r2SCAN gives Mg4InBi [P4/mmm, No. 123] an electric field gradient Vzz at Mg of -1.24 ×10²¹ V/m², a quadrupole asymmetry parameter for magnesium of 0.63, a Mg quadrupolar coupling constant CQ (absolute value) of 5.99 MHz, a highest nuclear quadrupole resonance frequency of magnesium of 1.68 MHz, an electric field gradient Vzz at In of 2.11 ×10²¹ V/m² and a quadrupole asymmetry parameter for indium of 0.00.
r2SCAN+rVV10 gives AlC3NS2Cl5 [P-1, No. 2] an electric field gradient Vzz at Al of 0.83 ×10²¹ V/m², a quadrupole asymmetry parameter for aluminum of 0.49, an Al quadrupolar coupling constant CQ (absolute value) of 2.93 MHz, a highest nuclear quadrupole resonance frequency of aluminum of 0.843 MHz, an electric field gradient Vzz at N of -8.65 ×10²¹ V/m² and a quadrupole asymmetry parameter for nitrogen of 0.05.
r2SCAN+U gives SrMn2(PO4)2 [R-3, No. 148] an electric field gradient Vzz at Sr of 0.96 ×10²¹ V/m², a quadrupole asymmetry parameter for strontium of 0.00, a Sr quadrupolar coupling constant CQ (absolute value) of 7.09 MHz, a highest nuclear quadrupole resonance frequency of strontium of 1.18 MHz, an electric field gradient Vzz at Mn of -0.42 ×10²¹ V/m² and a quadrupole asymmetry parameter for manganese of 0.00.
r2SCAN predicts that Y5Si2Bi [I4/mcm, No. 140] has an electric field gradient Vzz at Si of 1.30 ×10²¹ V/m², a quadrupole asymmetry parameter for silicon of 0.89, an electric field gradient Vzz at Bi of 3.92 ×10²¹ V/m², a quadrupole asymmetry parameter for bismuth of 0.00, a Bi quadrupolar coupling constant CQ (absolute value) of 40.0 MHz and a highest nuclear quadrupole resonance frequency of bismuth of 6.67 MHz.
r2SCAN+rVV10 predicts that C13H11ClF3NO2 [P-1, No. 2] has an electric field gradient Vzz at N of -7.76 ×10²¹ V/m², a quadrupole asymmetry parameter for nitrogen of 0.08, a N quadrupolar coupling constant CQ (absolute value) of 3.84 MHz, a highest nuclear quadrupole resonance frequency of nitrogen of 2.96 MHz, an electric field gradient Vzz at Cl of 36.6 ×10²¹ V/m² and a quadrupole asymmetry parameter for chlorine of 0.14.
r2SCAN predicts that Sr5O(PO4)3 [P63/m, No. 176] has an electric field gradient Vzz at P of 0.34 ×10²¹ V/m² and a quadrupole asymmetry parameter for phosphorus of 0.55.
r2SCAN+rVV10 gives dehydroxylated pyrophyllite (Al2Si4O11) [P-1, No. 2] an electric field gradient Vzz at Al of -3.08 ×10²¹ V/m², a quadrupole asymmetry parameter for aluminum of 0.54, an Al quadrupolar coupling constant CQ (absolute value) of 10.9 MHz and a highest nuclear quadrupole resonance frequency of aluminum of 3.12 MHz.
r2SCAN predicts that Fr3BiF6 [P21/c, No. 14] has an electric field gradient Vzz at Bi of 2.76 ×10²¹ V/m², a quadrupole asymmetry parameter for bismuth of 0.43, a Bi quadrupolar coupling constant CQ (absolute value) of 28.2 MHz and a highest nuclear quadrupole resonance frequency of bismuth of 4.63 MHz.
r2SCAN gives MoPdP2 [P63/mmc] an electric field gradient Vzz at Mo of 0.31 ×10²¹ V/m², a quadrupole asymmetry parameter for molybdenum of 0.00, a Mo quadrupolar coupling constant CQ (absolute value) of 0.166 MHz, a highest nuclear quadrupole resonance frequency of molybdenum of 0.050 MHz, an electric field gradient Vzz at P of 2.22 ×10²¹ V/m² and a quadrupole asymmetry parameter for phosphorus of 0.00.
r2SCAN predicts that CeOSe [P4/nmm, No. 129] has an electric field gradient Vzz at O of 0.45 ×10²¹ V/m², a quadrupole asymmetry parameter for oxygen of 0.00, an O quadrupolar coupling constant CQ (absolute value) of 0.277 MHz, a highest nuclear quadrupole resonance frequency of oxygen of 0.083 MHz, an electric field gradient Vzz at Se of -3.14 ×10²¹ V/m² and a quadrupole asymmetry parameter for selenium of 0.00.
r2SCAN+rVV10 predicts that Tl3NbSe2S2 [Fmm2, No. 42] has an electric field gradient Vzz at S of -2.80 ×10²¹ V/m², a quadrupole asymmetry parameter for sulfur of 0.33, a S quadrupolar coupling constant CQ (absolute value) of 4.70 MHz and a highest nuclear quadrupole resonance frequency of sulfur of 2.39 MHz.
r2SCAN+rVV10 gives Ba5InBr5 [C2/m, No. 12] an electric field gradient Vzz at In of 7.03 ×10²¹ V/m², a quadrupole asymmetry parameter for indium of 0.56, an In quadrupolar coupling constant CQ (absolute value) of 131 MHz and a highest nuclear quadrupole resonance frequency of indium of 21.3 MHz.
r2SCAN predicts that Ba2MgIr4Ge4 [Cmcm, No. 63] has an electric field gradient Vzz at Ba of 13.3 ×10²¹ V/m², a quadrupole asymmetry parameter for barium of 0.14, a Ba quadrupolar coupling constant CQ (absolute value) of 75.8 MHz, a highest nuclear quadrupole resonance frequency of barium of 38.0 MHz, an electric field gradient Vzz at Mg of -3.01 ×10²¹ V/m² and a quadrupole asymmetry parameter for magnesium of 0.41.
r2SCAN+U predicts that CoVO4 [Cmcm, No. 63] has an electric field gradient Vzz at Co of -1.22 ×10²¹ V/m², a quadrupole asymmetry parameter for cobalt of 0.69, a Co quadrupolar coupling constant CQ (absolute value) of 12.4 MHz, a highest nuclear quadrupole resonance frequency of cobalt of 2.53 MHz, an electric field gradient Vzz at V of 3.41 ×10²¹ V/m² and a quadrupole asymmetry parameter for vanadium of 0.32.
r2SCAN gives HfTi2Al2 [P4/mbm, No. 127] an electric field gradient Vzz at Hf of 2.96 ×10²¹ V/m², a quadrupole asymmetry parameter for hafnium of 0.00, a Hf quadrupolar coupling constant CQ (absolute value) of 241 MHz, a highest nuclear quadrupole resonance frequency of hafnium of 51.7 MHz, an electric field gradient Vzz at Ti of -4.27 ×10²¹ V/m² and a quadrupole asymmetry parameter for titanium of 0.29.
r2SCAN predicts that V2RhAl2 [I4/mmm, No. 139] has an electric field gradient Vzz at V of 3.95 ×10²¹ V/m², a quadrupole asymmetry parameter for vanadium of 0.00, a V quadrupolar coupling constant CQ (absolute value) of 4.97 MHz, a highest nuclear quadrupole resonance frequency of vanadium of 1.07 MHz, an electric field gradient Vzz at Rh of -6.20 ×10²¹ V/m² and a quadrupole asymmetry parameter for rhodium of 0.00.
r2SCAN predicts that Zr5Sn3C [P63/mcm, No. 193] has an electric field gradient Vzz at Sn of -15.3 ×10²¹ V/m², a quadrupole asymmetry parameter for tin of 0.78, an electric field gradient Vzz at C of -0.77 ×10²¹ V/m² and a quadrupole asymmetry parameter for carbon of 0.00.
r2SCAN+U gives K4Na2Fe(HF2)3F6 [P2] an electric field gradient Vzz at Fe of 0.38 ×10²¹ V/m² and a quadrupole asymmetry parameter for iron of 0.12.
r2SCAN gives Y3RhPt2In3 [P-62m] an electric field gradient Vzz at Y of 2.18 ×10²¹ V/m², a quadrupole asymmetry parameter for yttrium of 0.13, an electric field gradient Vzz at Rh of 5.44 ×10²¹ V/m², a quadrupole asymmetry parameter for rhodium of 0.00, an electric field gradient Vzz at In of -1.35 ×10²¹ V/m² and a quadrupole asymmetry parameter for indium of 0.34.
r2SCAN+rVV10 predicts that CsCe2CuS4 [Cmcm] has an electric field gradient Vzz at Cs of -5.03 ×10²¹ V/m², a quadrupole asymmetry parameter for cesium of 0.72, a Cs quadrupolar coupling constant CQ (absolute value) of 0.417 MHz, a highest nuclear quadrupole resonance frequency of cesium of 0.084 MHz, an electric field gradient Vzz at Cu of -2.29 ×10²¹ V/m² and a quadrupole asymmetry parameter for copper of 0.19.
r2SCAN gives RbAuH4 [C2/c, No. 15] an electric field gradient Vzz at Rb of 0.62 ×10²¹ V/m², a quadrupole asymmetry parameter for rubidium of 0.42, a Rb quadrupolar coupling constant CQ (absolute value) of 2.01 MHz and a highest nuclear quadrupole resonance frequency of rubidium of 1.04 MHz.
r2SCAN predicts that HfVCAs [P-3m1, No. 164] has an electric field gradient Vzz at Hf of 3.18 ×10²¹ V/m², a quadrupole asymmetry parameter for hafnium of 0.00, a Hf quadrupolar coupling constant CQ (absolute value) of 259 MHz, a highest nuclear quadrupole resonance frequency of hafnium of 55.6 MHz, an electric field gradient Vzz at V of 0.15 ×10²¹ V/m² and a quadrupole asymmetry parameter for vanadium of 0.00.
r2SCAN predicts that erbium pyrogermanate (Er2Ge2O7) has an electric field gradient Vzz at Ge of -8.33 ×10²¹ V/m², a quadrupole asymmetry parameter for germanium of 0.48, a Ge quadrupolar coupling constant CQ (absolute value) of 39.5 MHz and a highest nuclear quadrupole resonance frequency of germanium of 6.46 MHz.
r2SCAN+U gives manganese selenate (MnSeO4) [Cmcm, No. 63] an electric field gradient Vzz at Mn of -3.68 ×10²¹ V/m², a quadrupole asymmetry parameter for manganese of 0.30, a Mn quadrupolar coupling constant CQ (absolute value) of 29.4 MHz, a highest nuclear quadrupole resonance frequency of manganese of 8.66 MHz, an electric field gradient Vzz at Se of 1.86 ×10²¹ V/m² and a quadrupole asymmetry parameter for selenium of 0.97.